DFT-PBEsol gives tetragonal ScRhPt2 (#123) (+2% [100] uniaxial strain) a calculated energy gap of 0.00 eV.
HISS gives NiAs-type ScTe (P63/mmc) (+2% biaxial strain in the (11-20) plane, other dimensions held) a calculated energy gap of 0.00 eV.
LDA (VWN) predicts that tetragonal Nb2AlSb3 (#115) has a calculated energy gap of 0.00 eV.
RS-DDH predicts that tetragonal BeTe (#136) (P = 1 GPa) has a calculated energy gap of 2.74 eV. When BeTe (zinc blende, F-43m) at ambient pressure is measured, the band gap is 2.8 eV (300 K, indirect, optical reflection).
mBEEF gives rhombohedral Hf2SnN (#166) (lattice parameters set to Ti2SnN values) a calculated energy gap of 0.00 eV.
DD-r2SCANH gives LaYO3 (P-3m1) (+2% uniaxial strain along [0001], other dimensions held) a calculated energy gap of 6.33 eV.
CAM-B3LYP gives trigonal ScTlGeBr6 (#149) (lattice parameters set to ScTlGeCl6 values) a calculated energy gap of 5.81 eV.
DFT-HSE06 predicts that triclinic BaAg2GeSSe3 (#1) (+2% [100] uniaxial strain) has a calculated energy gap of 1.24 eV.